| Compound | Space group | Case | Functional | Remark | A(¹³C) principal value (smallest in magnitude) [MHz] | A(¹³C) principal value (second largest in magnitude) [MHz] | Principal ¹³C hyperfine coupling constant of largest magnitude [MHz] | Part of the ¹³C hyperfine constant a_iso due to core-electron spin polarization [MHz] |
|---|---|---|---|---|---|---|---|---|
| 4H-SiC | P6_3mc | point defect Co_Si, 4H polytype, charge -1, spin 2, on the hexagonal site of Si, about Cs symmetry, nucleus: C with 4 Si at 1.88 to 1.89 Å, 4.77 Å from the atom with the most spin, mean of 2 alike | DFT-HSE06 | the ground state is unsure | 1.79 | 1.84 | 3.24 | -0.31 |